Simulation summary

[r2SCAN+rVV10 with HSE06 band edges] Pnma CaTiO3(001) on P21/c La2Si2O7(011): valence offset (film less substrate) = -0.313 eV, conduction offset (film less substrate) = -3.34 eV
[HSE06 + SOC] InP/Ga0.1875In0.8125P, pseudomorphic on InP(001): electron barrier from the first layer into the second = 0.0548 eV, hole barrier from the first layer into the second = -0.0708 eV, calculated first layer's gap = 1.38 eV, calculated second layer's gap = 1.37 eV
[r2SCAN+rVV10] NbAs2 (001) on top of ZrGeTe4 (010): shortest distance across = 2.66 Å, interface dipole = -0.475 eV
[r2SCAN+rVV10] Bi2Ir2O7 (100) on top of AuZn (100): work of separation = 2.58 J/m², shortest distance across = 1.90 Å, contact potential = -0.112 eV
[r2SCAN+rVV10] Im-3m Na(100) on Im-3m Mo(100): work of separation = 1.25 J/m², shortest distance across = 3.13 Å, contact potential = -1.36 eV
[r2SCAN+rVV10 with HSE06 band edges] fcc Co (110)/cubic SrZrO3 (110) (remark: this method failed a lab check: a barrier's change between two metals on one substrate): electron barrier = 1.19 eV, hole barrier = 3.66 eV
[r2SCAN+rVV10] PtIn2 (111) on top of TiS2 (0001): shortest distance across = 2.53 Å, interface dipole = -1.65 eV
[r2SCAN+rVV10] SrTe (100) on top of MnTe (10-10): work of separation = 0.240 J/m², shortest distance across = 3.80 Å, interface dipole = -0.136 eV
[r2SCAN+rVV10 with HSE06 band edges] Cu6Sn5 (110)/SrS (100) (remark: this method failed a lab check: a barrier's change between two metals on one substrate): electron barrier = 1.11 eV, hole barrier = 2.31 eV
[r2SCAN+rVV10] ThO2 (110) on top of ZrGeTe4 (010): work of separation = 0.360 J/m², shortest distance across = 3.32 Å, interface dipole = -0.469 eV
[r2SCAN+rVV10] P4/mmm PdHg(101) on Pna21 CdP2(110) (remark: this method failed a lab check: work of separation): work of separation = 1.21 J/m²
[a dielectric-dependent hybrid + SOC] KSb0.5Ta0.5O3/SrTiO3, pseudomorphic on Sr0.5Pb0.5TiO3(001): hole barrier from the first layer into the second = -0.883 eV, calculated first layer's gap = 5.40 eV, calculated second layer's gap = 3.45 eV